When tetragonal MgAg2SiTe4 [I-42m, #121] is calculated with r²SCAN, the cell length a is 6.290 angstrom, the c-axis length is 12.64 angstrom, the D_calc is 5.170 g/cm³, the ⟨d_NN⟩ is 2.637 angstrom and the mean Te–neighbor distance (4 nearest neighbors) is 2.733 angstrom.